Computed values

Within PBEsol, InH2F [P4/mmm] is found to have a density of electronic states g(E) within roughly 0.4 eV on either side of the Fermi level of 0.066 states/eV per atom.
ordered Si0.5Sn0.5 [R3m] was studied in PBE (remark: doubtful), where its density of electronic states g(E) within roughly 0.4 eV on either side of the Fermi level equals 0.125 states/eV per atom.
Within PBE+D3, Ag incorporated on the Au sublattice in eta-Sn4Au [Ccce] (with 16.7% silver) is found to have a density of electronic states g(E) within roughly 0.4 eV on either side of the Fermi level of 0.421 states/eV per atom.
Mg incorporated on the Li sublattice in CoLi6Cl8 [I4/mmm] (1 out of 12) was studied in PBEsol (remark: doubtful), where its density of electronic states g(E) within roughly 0.4 eV on either side of the Fermi level equals 0.174 states/eV per atom and its spin polarisation near the Fermi level equals -99.92 %.